crystal & symmetry & system & functional & remark & result \\
\hline
pristine Ru(0001) & - & reaction CH3O3S* → CH3* + O3S* at a full inhibitor layer of methanesulfonic acid (bound by MeSO3H → CH3SO3* + ½ H2; 5.7 per nm²), 1.57 nm² cell & r²SCAN+rVV10 & this method missed its lab check on layers' densities and losses & activation barrier 1.57 eV \\
V–Cs pair (neutral atoms, isolated) & - & lowest electronic state found, spin-unrestricted & scalar-relativistic LDA & unlike r2SCAN's & net number of unpaired spins (2 Å apart) 4; net number of unpaired spins (2.8 Å apart) 4 \\
Cl⁻ formation from gas-phase TaCl$_{4}$(OSiH$_{3}$)⁻ by neutral loss of TaCl$_{3}$(OSiH$_{3}$) & - & - & ωB97M-V//ωB97X-D3(BJ) & not checked against measurements & dissociation energy at 0 K 2.63 eV \\
gas-phase reaction between MoO$_{2}$Br$_{2}$ and SiH$_{2}$Cl$_{2}$ yielding the addition product MoO(SiH$_{2}$ClO)Br$_{2}$Cl & - & - & ωB97X-D3(BJ) & - & Hirshfeld charge on the Mo in the product 0.82 e; Hirshfeld charge on the Si in the product 0.41 e \\
polar Pca2₁ phase of ZrO$_{2}$ with 12.5 cat.% Ce & - & stress-free, one quasi-random Zr28Ce4O64 cell, uniform polarization reversal through the tetragonal structure & HSE06 on r²SCAN+rVV10 geometries & - & calculated band gap (at the transition state) 3.99 eV \\
methylated amorphous SiO2 (a model of SiOCH), with 2.8 Si-CH3 and 1.4 OH per nm² & - & reaction O-H* + MoOCl4 → O-MoOCl3* + HCl, 1.45 nm² cell, gas at 10 Pa & transition-state theory on ωB97M-V//r²SCAN+rVV10 & r2SCAN+rVV10 missed its lab check on sticking probabilities; one patch of a glass that a learned potential made; the slab may have a lower form & Arrhenius activation energy of the reaction from the adsorbed state (250 °C) 0.69 eV; log10 of the rate constant of the reaction from the adsorbed state in s⁻¹ (250 °C) 5.9; log10 of the reverse rate constant in s⁻¹ (250 °C) 7.1; log10 of the reaction probability per collision (250 °C) -4.3 \\
BN & F-43m & O on N's site next to a vacancy of N, charge 0, atom: O with 3 B at 1.52 to 1.53 Å, part of the defect & PBEsol ΔSCF on r²SCAN geometries & such values missed their lab check & core-level O 1s binding-energy shift (relative to O on N's site at charge +1) -1.66 eV \\
gas-phase reaction [NiBr2]2 → 2 NiBr2 & - & - & a collision-limit estimate on PBE0-D3(BJ) & not checked against measurements; a ground state's spin is unsure & log10 of an upper bound on the high-pressure rate constant in s⁻¹ (200 °C) 2.6; log10 of an upper bound on the high-pressure rate constant in s⁻¹ (300 °C) 5.2; log10 of an upper bound on the high-pressure rate constant in s⁻¹ (400 °C) 6.9 \\
adsorbed Ru monomer on TiN(111) precovered with one monolayer of O in the positions of the next N atoms & - & - & transition-state theory on rev-vdW-DF2 with r²SCAN+rVV10's prefactor & the same calculation in r2SCAN+rVV10 missed its lab check on barriers; an idealized termination & rate per path of hopping in the easiest direction (25 °C) 0.58 s⁻¹; rate per path of hopping in the easiest direction (100 °C) 220 s⁻¹; rate per path of hopping in the easiest direction (250 °C) 200000 s⁻¹; rate per path of hopping in the easiest direction (400 °C) 8.5e+06 s⁻¹ \\
aqueous-phase complexation of [MoF$_{4}$(H$_{2}$O)$_{2}$]⁻ with F⁻ yielding [MoF$_{5}$(H$_{2}$O)]²⁻ and H$_{2}$O & - & - & PBE0-D3(BJ)/SMD//B3LYP-D4 with 12 explicit outer waters & the same calculation in ωB97M-V/SMD missed its lab check; the method's mean absolute error on like measurements is 2.2 log units & log10 of the binding constant at 25 °C -2.6 \\
one K atom on free-standing monolayer 1H-WSe2 with O in place of one Se of the upper face & - & - & HSE06+rVV10 on r²SCAN+rVV10 geometries & the same calculation in r2SCAN+rVV10 missed its lab check & binding energy (at its deepest site, against the free atom, positive if bound) 1.70 eV; energy relative to the free atom (at the transition state for passing through) 6.10 eV; energy relative to an adatom on the pristine sheet (at its deepest site) -0.56 eV; energy relative to an adatom on the pristine sheet (at the transition state for passing through) 7.25 eV \\
an isolated pair of neutral Ga and Nb atoms & - & lowest electronic state found, spin-unrestricted & scalar-relativistic r²SCAN & - & expectation value of S² (1.3 Å apart) 2.02; expectation value of S² (1.4 Å apart) 2.03; expectation value of S² (1.5 Å apart) 2.01; expectation value of S² (1.6 Å apart) 2.02; expectation value of S² (1.8 Å apart) 2.03; expectation value of S² (2 Å apart) 12.01 \\
Lu adatom on Al-terminated L12 Al3Lu(110) & - & ideal cut, lowest-energy termination & RPBE & the same calculation in r2SCAN missed its lab check on pure metals' adatoms; its lowest form is Lu on Al's site plus Al adatom; a lower path may exist; this ideal face wouldn't be stable in equilibrium & migration barrier (along [001]) 0.90 eV; activation energy of diffusion, formation plus migration (along [001], stoichiometric crystal at 300 °C) 1.57 eV; saddle-point energy relative to the unreconstructed defect (along [001]) 0.87 eV \\
gas-phase reaction Ir(MeCp)(chd) → Ir(chd) + MeCp & - & chd: 1,3-cyclohexadiene & ωB97M(2)//PBE0-D3(BJ) & not checked against measurements & reaction enthalpy at 298 K 556.3 kJ/mol \\
gaseous BiI3 in the saturated vapor over solid BiI3 & - & layered structure, space group R-3, 2 formula units per primitive cell & r²SCAN-D4//rev-vdW-DF2 & the same calculation in rev-vdW-DF2 missed its lab check on differences between like compounds; melting and decomposition are ignored & mole fraction (at the temperature where the vapor pressure is 1 Torr) 1 \\
MoP (molybdenum phosphide) & P$\bar{6}$m2, #187 & freestanding 0.84 nm thick membrane with (10$\bar{1}$0) surface orientation, made, 6 atomic layers, unlike faces with the top one P-terminated & PBEsol on rescaled r²SCAN geometries & this method missed its lab check on elements' work functions & work function (mean of the top and bottom faces) 4.80 eV \\
Si(100)-(2×1), with one H on each dimer atom & - & tricarbonyl(trimethylenemethane)ruthenium adsorbed, 1.18 nm² cell & transition-state theory on HSE06-D3(BJ)//r²SCAN+rVV10 & not checked against measurements & log10 of the rate constant of molecular desorption in s⁻¹ (150 °C) 12.4 \\
P–Br pair (neutral atoms, isolated) & - & lowest electronic state found, relative to the separate atoms & scalar-relativistic MP2 & not checked against measurements & interaction energy (0.45 Å apart) 1431.7 eV; interaction energy (0.5 Å apart) 1074.3 eV; interaction energy (0.6 Å apart) 600.8 eV; interaction energy (0.7 Å apart) 355.3 eV; interaction energy (0.8 Å apart) 224.9 eV; interaction energy (0.9 Å apart) 148.9 eV \\
amorphous In-Zn mixed oxide with a molar In-to-Zn ratio of 1:3 & - & O atom (neighbours Zn at 1.90 Å (which has 3 O), Zn at 1.93 Å (4 O), Zn at 2.01 Å (4 O), In at 2.16 Å (6 O); 3.43 Å from the defect) at an O vacancy (charge +1; the missing O was bonded to 1 In and 3 Zn; nearest metals Zn at 2.0 Å, Zn at 2.2 Å, In at 2.4 Å, Zn at 2.8 Å and Zn at 3.4 Å) & HSE06 on r²SCAN geometries & not checked against measurements; a learned potential made the glass; it may ionize in a larger cell; this form is never the stable one in HSE06 & isotropic ¹⁷O hyperfine coupling -49.2 MHz; principal ¹⁷O hyperfine value (smallest in size) -39.8 MHz; principal ¹⁷O hyperfine value (middle in size) -40.1 MHz; principal ¹⁷O hyperfine value (largest in size) -67.6 MHz \\
polar orthorhombic (Pca21) ZrO$_{2}$ with Ba on 6.25% of the cation sites and compensating vacancies on 3.12% of the O sites & - & stress-free, one quasi-random Zr30Ba2O62 cell, lowest unconstrained path found for polarization reversal in 32 formula units & DFT-LDA & not checked against measurements & switching barrier 21.4 meV per formula unit \\
amorphous InGaZnO4 & - & In atom (with a share of the trapped electrons; neighbours O at 2.15, 2.21, 2.30 and 2.33 Å; nearest metal Zn at 2.58 Å; 1.74 Å from the defect) at an O vacancy (charge 0; the missing O was bonded to 2 In and 2 Zn; nearest metals In at 1.7 Å, Zn at 1.8 Å, In at 2.4 Å, Ga at 3.0 Å and Zn at 3.5 Å) & r2SCAN meta-GGA & a learned potential made the glass; includes a lasting rearrangement of the glass & gain of s electrons in the atom's sphere (relative to the same atom without the defect) 0.16 \\
gas-phase reaction WBr6 + H2O → WBr5(OH) + HBr & - & - & ωB97M(2)//PBE0-D3(BJ) & not checked against measurements & reaction enthalpy at 298 K -4.3 kJ/mol \\
gas-phase dissociation AlMe2(OSiH3) → AlMe(OSiH3) + CH3 & - & - & B2GP-PLYP-D3(BJ)//ωB97X-D3(BJ) & not checked against measurements & bond dissociation energy at 0 K 3.44 eV \\
surface step Co(CH$_{3}$)Cl* + H* → CoCl* + CH$_{4}$* on the Al/Co-terminated (110) face of CoAl & - & - & harmonic transition-state theory on optB88-vdW//rev-vdW-DF2 & the same calculation in rev-vdW-DF2 missed its lab check on barriers; the program warned about an electronic state; the saddle is only one stage's, and another may be higher; DFT didn't follow the whole path & log10 of the backward rate constant in s⁻¹ (300 °C, per site at unit coverages) 4.2 \\